compound; case; theory; remark; result
loss of one H atom from adsorbed (CH3)2NNH2 to the Ir(111) surface, leaving CH3N(CH2)NH2* and H*, at a CO precoverage of 7.8 per nm²; A = 1.03 nm²; rev-vdW-DF2; the layer rearranges into a higher form than its reference, and a lower one may exist; "TS C···H distance (bond cleavage) 1.50 Å; modulus of the imaginary harmonic frequency of the transition structure on a rigid slab 686 cm^-1; Bader charge on the adsorbate in the transition state (net) 0.37 e; ZPE(TS) − ZPE(reactant state) -0.15 eV"
step in which adsorbed CH3CH and adsorbed O react to give adsorbed CH2CH and adsorbed OH on Rh(100); -; rev-vdW-DF2; a lower path, on which other bonds change too, may exist; "TS C···H distance (bond cleavage) 1.33 Å; r(H···O) of the newly forming bond in the transition structure 1.28 Å; modulus of the imaginary harmonic frequency of the transition structure on a rigid slab 1388 cm^-1; Bader charge on the adsorbate in the transition state (net) -0.72 e; ZPE(TS) − ZPE(reactant state) -0.11 eV"